DFT results

alpha-GaN, iridium-on-gallium substitution, μ$_{tot}$(q = 0) = 2 μB, μ$_{tot}$(q = -1) = 3 μB; HISS; configuration coordinate displacement ΔQ for the 0/-1 transition 2.17 amu^½ Å; largest atom displacement on changing charge state, 0/-1 0.23 Å
Mo(110) with its terrace covered by 3.6 Br per nm², etch step *MoBr + *Br → MoBr2(g) (the Mo is an adatom, and takes Br from the terrace), cell area 1.12 nm²; transition-state theory on r2SCAN+rVV10 (remark: not checked against measurements; the products lie above the transition state); log10 k for crossing the barrier at 25 °C (k in s⁻¹) 7.5; log10 k for crossing the barrier at 250 °C (k in s⁻¹) 9.7; log10 k for crossing the barrier at 600 °C (k in s⁻¹) 10.8